Computed values

Formula, Symmetry, Case, Theory, Remark, Result
beta-calcium tetraborate(010) surface, -, "outermost layer 2 O, subsurface CaB2", r²SCAN, -, filled surface states above valence top 0.75 eV; empty surface states below conduction bottom 1.19 eV; tensile surface stress averaged over directions -0.4 N/m
orthorhombic strontium hexafluorozirconate(201) surface, No. 67, "outermost layer 2 F, subsurface 2 F and 2 F", r²SCAN, -, filled surface states above valence top 0.46 eV; tensile surface stress averaged over directions 1.7 N/m
zinc aluminate spinel(100) surface, No. 227, "outermost layer a half-occupied layer of Zn, subsurface 2 O", r²SCAN, -, filled surface states above valence top 0.44 eV; empty surface states below conduction bottom 0.71 eV; tensile surface stress averaged over directions 1.0 N/m
β-Li3TaO4, C2/c, "(001) surface, ending in Li3TaO4 over Li3TaO4", r²SCAN, -, filled surface states above valence top 0.49 eV; tensile surface stress averaged over directions 2.1 N/m
orthorhombic Br3CuRb2(001) surface, No. 62, "outermost layer Rb, subsurface Br", r2SCAN+rVV10, -, filled surface states above valence top 0.26 eV; tensile surface stress averaged over directions -0.1 N/m
hexagonal yttrium orthoscandate(10-12) surface, No. 194, "outermost layer a half-occupied layer of O, subsurface ScO", r²SCAN, -, filled surface states above valence top 0.33 eV; tensile surface stress averaged over directions 2.7 N/m
Mg4NiO5, C2/m, "(101) surface, ending in Mg4NiO5 over Mg4NiO5", r2SCAN+U, -, filled surface states above valence top 0.20 eV; empty surface states below conduction bottom 0.73 eV; tensile surface stress averaged over directions 3.5 N/m
rhombohedral barium hexafluoroplatinate(IV), No. 166, "(11-20) facet, outermost layer 2 F, subsurface BaPtF2", r²SCAN, -, filled surface states above valence top 0.24 eV; tensile surface stress averaged over directions 0.6 N/m
monoclinic AgC2O6Y(11-1) surface, No. 15, "outermost layer O, subsurface CO, O, Ag, O and YCO2", r²SCAN, -, filled surface states above valence top 0.96 eV; tensile surface stress averaged over directions 0.7 N/m
monoclinic BaBi2LaS6(011) surface, No. 14, "outermost layer S, subsurface S and Bi", r2SCAN+rVV10, -, filled surface states above valence top 0.34 eV; empty surface states below conduction bottom 0.38 eV; tensile surface stress averaged over directions -0.4 N/m
cubic N4Ta2Zn(110) surface, No. 227, "outermost layer a half-occupied layer of N, subsurface a half-occupied layer of Ta, a half-occupied layer of N and ZnTaN2", r²SCAN, -, filled surface states above valence top 0.16 eV; tensile surface stress averaged over directions -1.9 N/m
orthorhombic Fe2O5Sr3(011) surface, No. 71, "outermost layer a half-occupied layer of O, subsurface Fe, O and Sr", r2SCAN+U, -, filled surface states above valence top 0.10 eV; tensile surface stress averaged over directions -0.1 N/m
monoclinic Ba2O21Ta6Te2(20-1) surface, No. 12, "outermost layer a half-occupied layer of O, subsurface O", r²SCAN, -, filled surface states above valence top 0.56 eV; tensile surface stress averaged over directions 0.8 N/m
orthorhombic ClErO3Se(010) surface, No. 62, "outermost layer O, subsurface ErSeOCl", r²SCAN, 4f levels left out, filled surface states above valence top 0.23 eV; tensile surface stress averaged over directions 0.5 N/m
monoclinic thallium zinc phosphate(101) surface, No. 4, "outermost layer O, subsurface Tl2O", r²SCAN, -, filled surface states above valence top 0.24 eV; tensile surface stress averaged over directions 0.0 N/m
monoclinic Al2Ca4O11Si2(100) surface, No. 5, "outermost layer Ca, subsurface a half-occupied layer of O and O", r²SCAN, -, filled surface states above valence top 0.50 eV; empty surface states below conduction bottom 1.08 eV; tensile surface stress averaged over directions 1.1 N/m
BaMoOF4, Pbcm, "(110) surface, ending in F over Ba", r2SCAN+U, -, filled surface states above valence top 0.36 eV; tensile surface stress averaged over directions 0.1 N/m
rhombohedral Cr3GaMn2Se8(11-20) surface, No. 166, "outermost layer a half-occupied layer of Se, subsurface a half-occupied layer of Cr, a half-occupied layer of Se and Mn2GaCrSe4", r²SCAN, -, filled surface states above valence top 0.23 eV; tensile surface stress averaged over directions 0.3 N/m
β-nickel diarsenate(010) surface, No. 12, "outermost layer Ni, subsurface 2 O", r2SCAN+U, -, filled surface states above valence top 0.50 eV; tensile surface stress averaged over directions 0.6 N/m
tetragonal yttrium orthoniobate(001) surface, No. 88, "outermost layer 2 O, subsurface YNb", r²SCAN, -, filled surface states above valence top 0.17 eV; tensile surface stress averaged over directions 1.6 N/m
monoclinic BaO8V3(001) surface, No. 11, "outermost layer O, subsurface Ba", r2SCAN+U, -, filled surface states above valence top 0.14 eV; tensile surface stress averaged over directions 0.0 N/m
rhombohedral perovskite lanthanum aluminum oxide(11-20) surface, -, "outermost layer 2 O, subsurface O", r²SCAN, -, filled surface states above valence top 0.27 eV; tensile surface stress averaged over directions 1.4 N/m
rhombohedral NiO6Sr4(11-20) surface, No. 167, "outermost layer 2 Sr, subsurface 2 O", r2SCAN+U, -, filled surface states above valence top 0.19 eV; empty surface states below conduction bottom 0.10 eV; tensile surface stress averaged over directions 0.9 N/m
Mg2GaVN4, Pmn21, "(100) surface, ending in half a plane of Mg2N2 over GaVN2, Mg2N2 and GaVN2", r²SCAN, -, filled surface states above valence top 0.11 eV; empty surface states below conduction bottom 0.14 eV; tensile surface stress averaged over directions 2.9 N/m
MgZnO2, Pna21, "(010) surface, ending in MgZnO2 over MgZnO2, pattern: 2 of 2 that end so", r²SCAN, -, filled surface states above valence top 0.19 eV; tensile surface stress averaged over directions -0.4 N/m
B8 magnesium telluride(10-12) surface, -, "outermost layer Te, subsurface 2 Mg", r2SCAN+rVV10, -, filled surface states above valence top 0.13 eV; tensile surface stress averaged over directions 0.9 N/m
CsYMo2O8, P2/c, "(10-1) surface, ending in half a plane of O over O", r²SCAN, -, filled surface states above valence top 0.18 eV; tensile surface stress averaged over directions 0.3 N/m
calcite-type AlBO3, R-3c, "(01-18) surface, ending in O over AlBO", r²SCAN, -, filled surface states above valence top 0.97 eV; empty surface states below conduction bottom 0.85 eV; tensile surface stress averaged over directions 0.9 N/m
purpurite (manganic phosphate), -, "(110) facet, outermost layer O, subsurface O and P", r2SCAN+U, -, filled surface states above valence top 1.01 eV; tensile surface stress averaged over directions -1.4 N/m
rhombohedral F6FeGa(01-12) surface, No. 148, "outermost layer a half-occupied layer of F, subsurface 2 F, FeGa, 2 F and 2 F", r2SCAN+U, -, filled surface states above valence top 1.05 eV; tensile surface stress averaged over directions 0.3 N/m
triclinic MgO10V4(001) surface, No. 2, "outermost layer O, subsurface V", r2SCAN+U, -, filled surface states above valence top 0.26 eV; tensile surface stress averaged over directions 0.6 N/m
orthorhombic CuLuSe3Sr(001) surface, No. 63, "outermost layer a half-occupied layer of SrCuSe, subsurface Se", r²SCAN, -, filled surface states above valence top 0.41 eV; tensile surface stress averaged over directions 0.0 N/m